Task: estimate the r²SCAN+U shifted to the HSE06 gap result for rhombohedral Co3O7Zn (R-3, #148).
Answer: static refractive index n(0) 2.74, electronic dielectric constant 7.52, index of refraction at 589 nm 3.15, optical anisotropy Δn in the long-wavelength limit 0.491, birefringence (λ = 589 nm) 0.730 and direct absorption onset at α = 1 μm⁻¹ 2.36 eV